Within DFT (PBEsol), a substitutional Sr impurity at the La site in LaCuHf2N4 in Cmcm, #63 (1/6 substitution) is found to have a calculated electronic gap between occupied and empty levels of 0.000 eV.

Within BEEF-vdW, a (010)-oriented film of CuP4 (~7 Å thick) is found to have an E_vac − E_F of 5.3 eV.

Si substituting for In in TlSe-type InGaTe2 in I4/mcm (1 in 8) was studied in r2SCAN meta-GGA, where its calculated electronic gap between occupied and empty levels equals 0.000 eV.

W substituting for Co in delafossite PdCoO2 in R-3m (25% W) was studied in optB86b-vdW, where its electronic DOS in a window of about ±0.4 eV centered on the Fermi energy equals 0.617 states/eV per atom.

The (0001) surface of hexagonal TbH3O3 in P63/m (8.8 Å film) was studied in DFT (PBEsol), where its E_surf equals 0.6 J m⁻².

a BaRu2O6(100) slab in Pbam, #55 (9.0 Å thick film) was studied in DFT (PBEsol), where its electronic DOS in a window of about ±0.2 eV centered on the Fermi energy equals 0.537 states/eV per atom.

The (010) surface of Sc6Se2S3 in C2/m (11.0 Å film) was studied in r2SCAN meta-GGA, where its calculated band gap E_g equals 0.0 eV.

A neutral O monovacancy in MoOBr4 in I4, #79 (30-atom supercell) was studied in r2SCAN+rVV10, where its average outward breathing displacement of the defect's nearest neighbours equals 0.641 Å and its largest host-atom relaxation distance equals 0.641 Å.